First-principles data

* Ga7AlN5As3 (space group P3m1), Pb-on-Ga substitution (PbGa) (next to 1 N), 1/14 substitution: SOGGA (remark: doubtful: it includes the strain energy of another functional's geometry) substitution energy 3.36 eV
* Pb3O4 (lead tetroxide) (space group Pbam), B-on-O substitution (BO) (4-fold site), 1/16 substitution: MACE-MPA-0 (machine-learned potential) substitution energy 5.85 eV
* In6PAs4Sb (space group P3m1), Mg-on-In substitution (MgIn) (site 4 of 6), 1/18 substitution: r²SCAN+rVV10 substitution energy -0.14 eV
* YRh7 (space group Fm-3m), Pd-on-Rh substitution (PdRh) (next to 12 Rh), 1/28 substitution: LDA (remark: doubtful: it includes the strain energy of another functional's geometry) substitution energy 0.30 eV
* NbS (space group P3m1), Cr substituting for Nb, 1 in 18: HSE06 substitution energy 0.57 eV
* 4Hc-tantalum diselenide (space group P63mc), C-on-Se substitution (CSe) (site 1 of 4), 1/24 substitution: r²SCAN+D3(BJ) substitution energy 2.73 eV
* Sb2Te3 (antimony tritelluride) (space group Fdd2), Sn-on-Sb substitution (SnSb), 1/12 substitution: HSE06 (remark: doubtful: it includes the strain energy of another functional's geometry) substitution energy -0.24 eV
* chalcopyrite ZnSnAs2 (space group I-42d), Fe substituting for Zn, 1 in 8: SevenNet-0 (machine-learned potential) substitution energy 1.38 eV
* Sc3RuAl2 (space group P4/mmm), Fe-on-Ru substitution (FeRu), 1/4 substitution: SOGGA substitution energy 0.99 eV
* Hf2TaS4Se2 (space group P-3m1), Cl-on-S substitution (ClS) (site 2 of 2), 1/16 substitution: HSE06+D3(BJ) (remark: doubtful: it includes the strain energy of another functional's geometry) substitution energy 0.33 eV
* Ti2S3 (titanium sesquisulfide) (space group R-3), Sb-on-S substitution (SbS), 1/18 substitution: r²SCAN+SOC (remark: doubtful: it includes the strain energy of another functional's geometry) substitution energy 2.72 eV
* Nb2CN (space group P63/mmc), P-on-C substitution (PC), 1/8 substitution: r2SCAN substitution energy 0.31 eV
* Cs2LaLuS4 (space group P-3m1), Hf-on-La substitution (HfLa), 1/4 substitution: HSE06 substitution energy 2.22 eV
* Zr2WMoS8 (space group Pm), Nb substituting for Zr (site 2 of 2), 1 in 8: HSE06+D3(BJ) (remark: doubtful: it includes the strain energy of another functional's geometry) substitution energy 0.62 eV
* BeAl2SiN4 (space group I-42m), Pb substituting for Al, 1 in 16: LDA (remark: doubtful: it includes the strain energy of another functional's geometry) substitution energy 7.63 eV
* Si4C3Ge (space group Pmn21), As-on-C substitution (AsC) (site 1 of 3), 1/12 substitution: r2SCAN substitution energy 2.66 eV
* AgAl (space group Fmm2), Au-on-Ag substitution (AuAg) (site 2 of 4), 1/12 substitution: PBEsol (remark: doubtful: it relaxed to a cell whose proportions differ from the given one's by over 8%) substitution energy -0.62 eV
* RhCoZnGa (space group F-43m), Hg-on-Ga substitution (HgGa), 1/8 substitution: r²SCAN+SOC (remark: doubtful) substitution energy 2.25 eV
* MgY2Al (space group P4/mmm), Zn-on-Al substitution (ZnAl), 1/8 substitution: SG4 (remark: doubtful: it includes the strain energy of another functional's geometry) substitution energy 0.41 eV
* HfZrGa2 (space group Cc), Si-on-Ga substitution (SiGa) (next to 2 Ga, 3 Hf and 4 Zr), 1/16 substitution: r2SCAN substitution energy -0.62 eV
* wurtz-kesterite Li2CoSnS4, Na-on-Li substitution (NaLi) (site 2 of 2), 1/8 substitution: r2SCAN substitution energy 0.40 eV
* TaW3Mo4 (space group Pmmm), Re substituting for Mo (next to 8 W), 1 in 16: SevenNet-0 (machine-learned potential) substitution energy -0.24 eV
* AgInGeS4 (space group I-4), Se-on-S substitution (SeS), 1/20 substitution: r²SCAN+D3(BJ)-ATM (remark: doubtful: it includes the strain energy of another functional's geometry) substitution energy 0.26 eV
* Sc2Hf3NbN6 (space group C2/m), S-on-N substitution (SN) (site 1 of 2), 1/18 substitution: PBEsol substitution energy 2.47 eV